Calculations on rhombohedral TiWC₂ (R3̄m) with r²SCAN yield a bulk modulus B of 330 GPa. Calculations on tetragonal Ca₂LaZn₂Si₂O₈(AsO₄) (I4₁/acd) with r²SCAN yield a magnetic moment of 0.00 Bohr magnetons per atom. Calculations on rhombohedral TlNdSe₂ (R3̄m) with HSE06+D3 (remark: 4f levels left out) yield a theoretical band-gap energy of 1.45 eV. Calculations on triclinic Ca₁₀(AsO₄)₆(O₂) (P1) with derived from HSE06, and from the study of self-trapping (r2SCAN+rVV10, with the carrier's self-interaction removed), with any spin-orbit correction yield a theoretical bandgap with any SOC correction, minus the depth of the hole polaron level of 1.26 eV. With r²SCAN, we obtain for the orthorhombic InAl₄N₅ (100) surface (Cmc2₁) a surface energy σ of 2.12 J/m². Calculations on the monoclinic K₁₀NaLa₉H₂O₁₈ (201̄) surface (C2/m) with r²SCAN (remark: may be polar) yield a surface energy σ of 0.55 J/m². Calculations on the hexagonal Ni₂SnSb (112̄2) surface (P6̄m2) with r²SCAN (remark: on (11−22), next to Ni) yield a r2SCAN H₂(g) dissociative chemisorption barrier of 0.09 eV, an activation barrier E_a for H₂(ads) dissociation calculated with the r2SCAN functional of 0.35 eV, a TS energy for H₂ bond scission calculated with the r2SCAN meta-GGA of 0.09 eV and an E_FS(H₂ dissociation, adjacent fragments, r²SCAN) of 0.03 eV. With r²SCAN, we obtain for tetragonal HfFePt₂ (I4/mmm) a site magnetic moment (max.) of 2.98 μB, a magnetization of 0.53 T, an absolute DOS spin polarization at E_F of 26 % and a ferromagnetic stabilization energy relative to the lowest competing magnetic order of 103 meV per magnetic atom. Calculations on β-NaFeO2-type lithium thiogallate with r²SCAN yield a DOS effective mass of electrons m_de of 0.43 m_0, a m*_DOS,h of 1.41 m_0, a minimum interband spacing to the next-higher band over near-edge electron states of 0.38 eV, an electron effective mass in the lightest direction of 0.37 m_0, a heaviest principal electron mass of 0.57 m_0 and an energy of the lowest opposite-spin conduction state above the conduction band minimum of 0.00 eV. Calculations on tetragonal Ru₃Pt₂ (P4/nmm) with r²SCAN yield a magnetic moment of 0.00 Bohr magnetons per atom. With r²SCAN, we obtain for the tetragonal BiCuI₄ (102) surface (P4₁22) a surface energy σ of 0.10 J/m². With r2SCAN+rVV10, we obtain for Li2SnTeO6 (R3) a ΔE_f of -1.81 eV per atom. Calculations on hexagonal HfZrN₂ (P6₃/mmc) with r²SCAN yield a bulk modulus B of 263 GPa. Calculations on orthorhombic KB₄CN₃ (Pmm2) with r²SCAN yield a ΔE_f of -1.02 eV per atom. With HSE06, we obtain for Li11CuMo6O24 (P1) a magnetic moment of 0.00 Bohr magnetons per atom. With r²SCAN, we obtain for tetragonal Ba₄Nb₆O₁₃ (I4mm) a bulk modulus B of 165 GPa. Calculations on monoclinic LiLaMgAlN₃ (C2/m) with HSE06 yield a volume per atom of 12.9 Å3/atom. With GGA-PBEsol, we obtain for the orthorhombic ScNi₄Si (111) surface (Cmmm) (no spin) a surface energy σ of 2.36 J/m². Calculations on MgNiIr5CdB2 (P2/m) with r²SCAN yield a volume per atom of 13.1 Å3/atom. Calculations on cubic Ag₃TaS₄ (P4̄3m) with r²SCAN yield a volume per atom of 23.6 Å3/atom. With r²SCAN, we obtain for tetragonal KCa₂Ni₂Ru₄Si₂P₄ (I4/mmm) a magnetic moment of 0.00 Bohr magnetons per atom. With G0W0@r2SCAN, we obtain for orthorhombic BiV₃O₉ (C222₁) a quasi-particle gap from single-shot GW of 4.41 eV. In experiments on ZnAl2O4 (Fd-3m), the shear modulus is 95.1 GPa (gahnite, Voigt-Reuss-Hill average, Brillouin scattering) and the Young's modulus is 242 GPa (spinel, ceramic, fully dense). Calculations on zinc aluminate spinel with r²SCAN yield a shear modulus G of 110 GPa and an E of 280 GPa. With r²SCAN, we obtain for the monoclinic CrZrNb₁₀Te₁₆ (101̄) surface (Pm) (slab: large) a meta-GGA (r2SCAN) adsorption energy for *H of -0.68 eV. Experimentally, SrWO4 (I41/a) has a density of 6.35 g/cm³ (scheelite, calculated from X-ray cell). Calculations on scheelite strontium tungstate with r²SCAN yield a D_calc of 6.33 g/cm³, an E_hull (compound itself excluded from the hull) of -118 meV atom⁻¹ and an E_coh per atom of 6.39 eV per atom. Calculations on HfNBr (Pmmn) with HSE06 yield a theoretical smallest direct band-gap energy E_g,dir of 3.22 eV and a bandgap calculated with spin–orbit coupling (SOC) of 3.23 eV. Calculations on the (001) surface of La2Pa2TiN5 (Immm) with r²SCAN yield a surface energy σ of 0.35 J/m². With r2SCAN+rVV10, we obtain for cubic Ag₃NbTe₄ (P4̄3m) a volume per atom of 31.9 Å3/atom. Calculations on tetragonal Na₇O₃(OH) (P4/nmm) with HSE06 yield a theoretical band-gap energy of 3.53 eV. With r²SCAN, we obtain for Zr2NbSi2 (C2/m) a ΔE_f of -0.77 eV per atom. With r2SCAN+rVV10, we obtain for the monoclinic Li₄Ca₃Si₂N₆ (201̄) surface (C2/m) a surface energy σ of 0.94 J/m². Calculations on the (211) surface of FeB-type HfSi (Pnma) with r²SCAN yield a surface energy σ of 1.86 J/m².